DFT results

r2SCAN meta-GGA predicts that the (101) surface of potassium tetraperoxoniobate [I4̄2m, tetragonal] (remark: may be polar) has a surface energy σ of 0.62 J m⁻².

r²SCAN+rVV10 predicts that the (001) surface of Y₄SbS₂ [Cmcm, orthorhombic] has a surface energy σ of 1.18 J m⁻².

r²SCAN+rVV10 gives the (100) surface of TiAuAl₂ [P4/mmm, tetragonal] a surface energy σ of 2.05 J m⁻².

r2SCAN meta-GGA predicts that the (111) surface of CoIr₃ [I4/mmm, tetragonal] has a surface energy σ of 2.71 J m⁻².

r2SCAN meta-GGA gives the (110) surface of stannite-type Cu₂FeGeSe₄ (remark: may be polar) a surface energy σ of 0.50 J m⁻².

r2SCAN meta-GGA gives the (110) surface of TiTa₂N [P4/nmm, tetragonal] a surface energy σ of 2.13 J m⁻².

r²SCAN+rVV10 gives the (110) surface of wurtzite-derived cadmium germanium nitride a surface energy σ of 1.76 J m⁻².

r2SCAN meta-GGA gives the (101̄1) surface of ZnAl₁₀O₁₆ [R3m, rhombohedral] (remark: may be polar) a surface energy σ of 1.76 J m⁻².

r2SCAN meta-GGA gives the (011) surface of Ca₁₆RuSi₇O₃₂ [P1, triclinic] a surface energy σ of 1.07 J m⁻².

r2SCAN meta-GGA gives the (112̄2) surface of Na₃Sc₂Pb₃ [P6₃/mcm, hexagonal] a surface energy σ of 0.60 J m⁻².

r2SCAN meta-GGA gives the (112̄) surface of Ca₂NdNbO₆ [P2₁/c, monoclinic] a surface energy σ of 1.14 J m⁻².

r2SCAN meta-GGA predicts that the (112̄2) surface of MnBe₂ [P6₃/mmc, hexagonal] has a surface energy σ of 2.68 J m⁻².

r2SCAN meta-GGA predicts that the (235̄0) surface of InMo₃Te₃ [P6₃/m, hexagonal] (remark: perhaps lowered by a distortion) has a surface energy σ of 0.13 J m⁻².

r²SCAN+rVV10 predicts that the (112) surface of Mg₃Ni₂Ga₉ [Immm, orthorhombic] (treated as non-magnetic) (remark: perhaps lowered by a distortion) has a surface energy σ of 1.07 J m⁻².

r2SCAN meta-GGA gives the (331) surface of Ti6Pd7Al16 [Fm-3m] a surface energy σ of 1.72 J m⁻².

r2SCAN meta-GGA predicts that the (112̄0) surface of Pd₇B₃ [P6₃mc, hexagonal] has a surface energy σ of 1.64 J m⁻².